DD-RSH-CAM run on Al8SbAs7 (F-43m), P substitutional on Al, ordered-alloy host, Wyckoff position 16e, coordinated by 3 As and 1 Sb (mean bond length 2.49 Å) finished: distance from the P atom to its nearest neighbour, As (charge +2) = 2.38 Å, displacement of the P atom from the lattice site (charge +2) = 0.03 Å, distance from the P atom to its nearest neighbour, As (charge +1) = 2.41 Å, displacement of the P atom from the lattice site (charge +1) = 0.02 Å, distance from the P atom to its nearest neighbour, As (charge 0) = 2.44 Å, displacement of the P atom from the lattice site (charge 0) = 0.09 Å